Calculated properties

Calculations on MgPtCuIn (space group F-43m) with r2SCAN-L yield a computed VBM–CBM gap of 0.0 eV. Calculations on a (0 0 1) slab of tetragonal SrSeO₄ (space group I4₁/a) (film 9.1 angstroms in thickness) with LDA yield a computed VBM–CBM gap of 3.7 eV. Calculations on a (1 0 0) slab of tetragonal BaBiS₂F (space group P4/nmm) (film 4.2 angstroms in thickness) with HISS+SOC yield a computed VBM–CBM gap of 2.5 eV. Calculations on a (0 1 0) slab of monoclinic Ba₂Au₆AgZn (space group C2/m) (film 13.8 angstroms in thickness) with HSE12s yield a computed VBM–CBM gap of 0.0 eV. Calculations on a (1 0 0) slab of tetragonal RhCo₂ (space group P4/nmm) (film 5.2 angstroms in thickness) with HSE06 yield a computed VBM–CBM gap of 0.0 eV. Calculations on the (010) surface of YSc2PtGa3Ge2 (space group Amm2) (5.9 Å film) with PBEsol yield a computed VBM–CBM gap of 0.0 eV. Calculations on tetragonal RbK₂PtO₄ (space group I-4m2) with r²SCAN yield a computed VBM–CBM gap of 0.0 eV. Calculations on orthorhombic SrN₆ (space group Fddd) with LDA yield a computed VBM–CBM gap of 3.7 eV. With HSE06, we obtain for a (1 1 0) slab of tetragonal TaNb₂W₃ (space group P4/mmm) (film 6.8 angstroms in thickness) a computed VBM–CBM gap of 0.0 eV. With HSE06, we obtain for a (10-10) film of MgRh2 (about 13 Å thick, with Al for the outermost Mg) a computed VBM–CBM gap of 0.0 eV. With HSE06, we obtain for a (1 0 1) slab of tetragonal IrIn₂ (space group I4/mcm) (film 12.8 angstroms in thickness) a computed VBM–CBM gap of 0.0 eV. With HSE06, we obtain for the (010) surface of α-Rb2Te (space group Pnma) (8.2 Å film) a computed VBM–CBM gap of 2.0 eV. Experimentally, bulk Rb2Te (phase not stated) has a band gap of 3.3 eV.